DFT results

formula & space group & theory & result \\
\hline
RbTl(HF2)2 & I422 & r2SCAN meta-GGA & 4p-projected electron count per Rb site in the occupied bands 6.0; normalized first moment of the occupied Rb 4p projected density of states about the VBM -8.27 eV; 6s-projected electron count per Tl site in the occupied bands 1.9; normalized first moment of the occupied Tl 6s projected density of states about the VBM -2.17 eV; 6p-projected electron count per Tl site in the occupied bands 0.4; normalized first moment of the occupied Tl 6p projected density of states about the VBM -3.30 eV \\
C14H16CdI2N4O2 & C2/c & r2SCAN+rVV10 & 2p-projected electron count per N site in the occupied bands 3.7; normalized first moment of the occupied N 2p projected density of states about the VBM -4.99 eV; 1s-projected electron count per H site in the occupied bands 0.7; normalized first moment of the occupied H 1s projected density of states about the VBM -5.45 eV; 4d-projected electron count per Cd site in the occupied bands 10; normalized first moment of the occupied Cd 4d projected density of states about the VBM -6.93 eV \\
Cu5Au2 & C2/m & r2SCAN meta-GGA & 3d-projected electron count per Cu site in the occupied bands 9.8; occupied Cu 3d band center relative to the Fermi level -2.70 eV; 5d-projected electron count per Au site in the occupied bands 9.7; occupied Au 5d band center relative to the Fermi level -5.12 eV \\
YScCo2Ge2 & P-3m1 & r2SCAN meta-GGA & 4d-projected electron count per Y site in the occupied bands 2.1; occupied Y 4d band center relative to the Fermi level -2.23 eV; 3d-projected electron count per Sc site in the occupied bands 2.0; occupied Sc 3d band center relative to the Fermi level -2.38 eV; 3d-projected electron count per Co site in the occupied bands 7.9; occupied Co 3d band center relative to the Fermi level -2.09 eV \\
LaTeO4F & C2/m & r2SCAN meta-GGA & 5d-projected electron count per La site in the occupied bands 1.0; normalized first moment of the occupied La 5d projected density of states about the VBM -2.29 eV; 4f-projected electron count per La site in the occupied bands 0.2; normalized first moment of the occupied La 4f projected density of states about the VBM -1.39 eV; 5s-projected electron count per Te site in the occupied bands 0.7; normalized first moment of the occupied Te 5s projected density of states about the VBM -7.68 eV \\
La2Pd3Al4Ge & P-4m2 & r2SCAN meta-GGA & 5d-projected electron count per La site in the occupied bands 2.1; occupied La 5d band center relative to the Fermi level -2.26 eV; 4f-projected electron count per La site in the occupied bands 0.2; occupied La 4f band center relative to the Fermi level -1.83 eV; 4d-projected electron count per Pd site in the occupied bands 9.3; occupied Pd 4d band center relative to the Fermi level -3.59 eV \\
PaRu2Au & P4/mmm & r2SCAN meta-GGA & 6d-projected electron count per Pa site in the occupied bands 3.2; occupied Pa 6d band center relative to the Fermi level -3.27 eV; 5f-projected electron count per Pa site in the occupied bands 1.7; occupied Pa 5f band center relative to the Fermi level -1.71 eV; 4d-projected electron count per Ru site in the occupied bands 7.2; occupied Ru 4d band center relative to the Fermi level -2.12 eV \\
BaMg2Si2 & P21/m & r2SCAN meta-GGA & 5p-projected electron count per Ba site in the occupied bands 6.0; occupied Ba 5p band center relative to the Fermi level -13.53 eV; 3p-projected electron count per Si site in the occupied bands 4.0; occupied Si 3p band center relative to the Fermi level -2.08 eV \\